{"compound": "CO₂ phase III", "method": "HSE06+D3", "lowest q = 0 optical phonon frequency ν_opt (minus sign if imaginary) [1/cm]": 58.83}
{"compound": "cubic CuBC₄N₄", "space_group": "P4̄3m", "method": "PET-MAD-S 1.6+D3(BJ) (machine-learned potential)", "volume per atom [A^3/atom]": 15}
{"compound": "monoclinic sodium chromium oxide Na₂Cr₂O₇", "space_group": "C2/m", "method": "DFT-r2SCAN", "remark": "doubtful", "average electron effective mass [m_0]": 4.02}
{"compound": "monoclinic manganese vanadium selenide MnVSe₃", "space_group": "P2₁/m", "system": "(001) in-plane biaxial strain of +2.25%, no out-of-plane cell relaxation", "method": "r²SCAN+rVV10", "maximum spin magnetic moment on a single atom [Bohr magnetons]": 3.861, "strain energy [meV/atom]": 5.847, "mean biaxial stress (tension positive) [GPa]": 1.943}
{"compound": "tetragonal TiIn intermetallic", "space_group": "P4/mmm", "method": "HSE03", "near-Fermi-level density of states (DOS, window half-width ≈ 0.2 eV) [states/eV per atom]": 0.731, "⟨v_F⟩ [10⁵ m/s]": 3.945}
{"compound": "monoclinic C₅H₈NO₃PS", "space_group": "P2₁/c", "system": "pressure: 4.5 GPa", "method": "r²SCAN+D4", "calculated lowest direct band-gap energy E_dir [eV]": 2.874}
{"compound": "monoclinic iridium nitride IrN₂", "space_group": "P2₁/c", "system": "under biaxial strain of -0.75% in the (100) plane", "method": "HSEsol", "calculated lowest direct band-gap energy E_dir [eV]": 1.769}
{"compound": "tetragonal Cs₂N₃I", "space_group": "P4/mbm", "method": "TASK", "average electron effective mass [m_0]": 0.99}
{"compound": "cubic Nb₈Ti₃AlMo₄ intermetallic", "space_group": "Pm3̄m", "method": "DFT-PBEsol", "calculated band gap [eV]": 0.0}
{"compound": "tetragonal Cs₂CAs₂", "space_group": "I4/mmm", "method": "SCAN0", "energy at which optical absorption first reaches 10 per micrometre [eV]": 3.059, "589 nm reflectivity [%]": 13.04, "589 nm refractive index": 2.131, "extinction coefficient k at 589 nm": 0.000, "193 nm refractive index": 1.905, "extinction coefficient k at 193 nm": 0.710}
{"compound": "monoclinic rhodium germanide Rh₅Ge", "space_group": "C2/m", "system": "(001) in-plane biaxial strain of +3%, no out-of-plane cell relaxation", "method": "DFT-PBEsol", "near-Fermi-level density of states (DOS, window half-width ≈ 0.2 eV) [states/eV per atom]": 1.298, "strain energy [meV/atom]": 41.68, "mean biaxial stress (tension positive) [GPa]": 15.17}
{"compound": "trigonal Al₅InAs₃Sb₃", "space_group": "P3m1", "method": "DFT (LDA)", "ΔH_f [eV per atom]": -0.2}
{"compound": "Rb4TeSSe4", "space_group": "Cm", "system": "+2.4% biaxial strain in the (100) plane, other dimensions held", "method": "DFT-HSE06", "calculated band gap [eV]": 1.8}
{"compound": "hexagonal PdPtNi₆ intermetallic", "space_group": "P6̄m2", "system": "ferromagnetic", "method": "r²SCAN-L", "near-Fermi-level density of states (DOS, window half-width ≈ 0.2 eV) [states/eV per atom]": 1.793, "electron spin polarization in an energy window around E_F [%]": -82.36, "maximum spin magnetic moment on a single atom [Bohr magnetons]": 0.731}
{"compound": "CaAgTeBr", "space_group": "R-3m", "system": "on the lattice of CaAgTeI", "method": "r²SCAN+D3(BJ)", "calculated band gap [eV]": 2.2}
{"compound": "orthorhombic AgAu₄SbSn₂", "space_group": "Pmm2", "method": "DFT-r2SCAN", "ΔH_f [eV per atom]": 0.0}
{"compound": "tetragonal WCoPt₂ intermetallic", "space_group": "P4/mmm", "method": "AM05+SOC", "remark": "not the ground state", "net magnetization [Bohr magnetons per atom]": 0.1}
{"compound": "monoclinic indium scandium aluminum oxide In₂ScAlO₆", "space_group": "C2/m", "method": "DFT-HSE06", "calculated band gap [eV]": 3.2}
{"compound": "InCrO2", "space_group": "C2/m", "system": "+0.75% biaxial strain in the (010) plane", "method": "PET-OMat-S (machine-learned potential)", "volume per atom [A^3/atom]": 14}
{"compound": "orthorhombic manganese nickel silicide Mn₅Ni₆Si", "space_group": "Immm", "method": "DFT-PBEsol", "net magnetization [Bohr magnetons per atom]": 1.7}
{"compound": "rhombohedral titanium rhodium cobalt germanide TiRhCoGe", "space_group": "R3m", "method": "MS1", "net magnetization [Bohr magnetons per atom]": 0.0}
{"compound": "rhombohedral BaSrRhSn intermetallic", "space_group": "R3m", "method": "PET-OMat-S (machine-learned potential)", "volume per atom [A^3/atom]": 40}
{"compound": "V2GaSi", "space_group": "P63/mmc", "method": "r²SCAN+rVV10", "volume per atom [A^3/atom]": 15}
{"compound": "Sn2CdS3", "space_group": "I4/mmm", "system": "I4mm order", "method": "DFT-r2SCAN", "near-Fermi-level density of states (DOS, window half-width ≈ 0.4 eV) [states/eV per atom]": 0.058, "energy relative to the ordered I4/mmm structure [meV/atom]": -0.002}